DFT results

Calculations on an O atom (bonded to 1 In and 2 Ga; 3.61 Å from the defect) at an O vacancy holding one H (charge +1; as H on metal; the missing O was bonded to 1 In and 2 Ga; nearest metals Ga at 2.0 Å, In at 2.1 Å, Ga at 2.2 Å, Ga at 3.1 Å and In at 3.6 Å) in amorphous In-Ga-Zn oxide (In:Ga:Zn = 1:4:1) with HSE06 on r²SCAN geometries (remark: such values missed their lab check; a learned potential made the glass) yield a ¹⁷O NMR quadrupolar coupling parameter C_Q of 4.79 MHz.